Simulation summary

With LDA, we obtain for MgPdF6 in R-3 a net magnetic moment of 0.00 μB per atom.
With r²SCAN, we obtain for BaPbHf2Ge3O12 in P2_12_12_1, no. 19 a net magnetic moment of 0.00 μB per atom.
With r²SCAN+rVV10, we obtain for Cs2RbVTe4 in Pnma a net magnetic moment of 0.00 μB per atom.
With r²SCAN, we obtain for ThZr2GeO8 in Cm a net magnetic moment of 0.00 μB per atom.
Calculations on SrCdOS in P6_3mc, no. 186 with r²SCAN yield a net magnetic moment of 0.00 μB per atom.
Calculations on SbB3O6 in C2 with r²SCAN yield a net magnetic moment of 0.00 μB per atom.
Calculations on Dy2Ge6Se9 in R-3m, no. 166 with r²SCAN+rVV10 (remark: 4f moments left out) yield a net magnetic moment of 0.00 μB per atom.
Calculations on ZrNb3Zn in P4mm, no. 99 with GGA-PBEsol yield a net magnetic moment of 0.00 μB per atom.